crystal; symmetry; functional; maximum on-site magnetic moment [Bohr magnetons]; spontaneous magnetization [T]; E(lowest non-FM order) − E(FM) [meV per magnetic atom]
Mn2Fe4O3(PO4)3; C2/c; r²SCAN+U; 4.16; 0.00; -56